With r2SCAN, we obtain for an H atom (neighbours Zn at 1.77 Å (which has 4 O); nearest O at 2.46 and 2.54 Å) with the most spin in its sphere at interstitial H (charge 0; as H on metal; nearest metals Zn at 1.8 Å, Ga at 2.4 Å, Ga at 2.6 Å, Ga at 3.1 Å and Ga at 3.3 Å) in amorphous In-Ga-Zn oxide (In:Ga:Zn = 1:3:2) (remark: a learned potential made the glass; this form is never the stable one in HSE06) a one-third of the trace of the ¹H hyperfine tensor of 1084 MHz, a ¹H A-tensor principal value (smallest by absolute value) of 1080 MHz, an A<sub>mid</sub>(¹H) (hyperfine principal value of intermediate magnitude) of 1084 MHz and a ¹H hyperfine coupling tensor principal component (largest in magnitude) of 1087 MHz.

Calculations on an H that isn't a hydroxyl's at an O vacancy holding one H (charge 0; with one electron trapped on metals) in Ga<sub>2</sub>O<sub>3</sub> (amorphous) with HSE06 on r²SCAN geometries (remark: not checked against measurements; a learned potential made the glass; such forms are almost never the stable ones; some sites may ionize in a larger cell) yield an A<sub>iso</sub>(¹H) (avg. of 23 sites) of 69 MHz, an A<sub>iso</sub>(¹H) (min. of 23 sites) of -40 MHz, an A<sub>iso</sub>(¹H) (maximum of 23 sites) of 299 MHz, a spread (1 s.d.) of the isotropic hyperfine constant a<sub>iso</sub> of ¹H among 23 sites of 85 MHz, an isotropic ¹H hyperfine coupling (mean over the 7 sites where it's bonded to 1 Ga) of 106 MHz and an isotropic ¹H hyperfine coupling (mean over the 13 sites where it's bonded to 2 Ga) of 44 MHz.

Calculations on an H atom (neighbours Ga at 1.59 Å (which has 4 O), Zn at 1.91 Å (3 O); nearest O at 2.83 and 2.83 Å) at an O vacancy holding one H (charge 0; as H on metal; the missing O was bonded to 2 Ga and 1 Zn; nearest metals Ga at 1.9 Å, Ga at 1.9 Å, Zn at 2.0 Å, Ga at 3.6 Å and Ga at 3.6 Å) in a-Ga-Zn-O (cation ratio Ga:Zn = 1:1) with HSE06 on r²SCAN geometries (remark: not checked against measurements; a learned potential made the glass; it may ionize in a larger cell; this form is never the stable one in HSE06) yield a one-third of the trace of the ¹H hyperfine tensor of 44.4 MHz, a ¹H A-tensor principal value (smallest by absolute value) of 34.6 MHz, an A<sub>mid</sub>(¹H) (hyperfine principal value of intermediate magnitude) of 36.9 MHz and a ¹H hyperfine coupling tensor principal component (largest in magnitude) of 61.5 MHz.

With LAK on r²SCAN geometries, we obtain for an H atom (neighbours In at 1.93 Å (which has 4 O), In at 2.03 Å (4 O); nearest O at 2.77 and 2.79 Å) at an O vacancy holding one H (charge 0; as H on metal; the missing O was bonded to 2 In and 1 Ga; nearest metals In at 1.8 Å, Ga at 1.9 Å, In at 2.4 Å, Ga at 3.2 Å and Ga at 3.3 Å) in amorphous In-Ga oxide (In:Ga = 1:2) (remark: not checked against measurements; a learned potential made the glass; it may ionize in a larger cell; this form is never the stable one in HSE06) a one-third of the trace of the ¹H hyperfine tensor of 159 MHz, a ¹H A-tensor principal value (smallest by absolute value) of 149 MHz, an A<sub>mid</sub>(¹H) (hyperfine principal value of intermediate magnitude) of 152 MHz and a ¹H hyperfine coupling tensor principal component (largest in magnitude) of 176 MHz.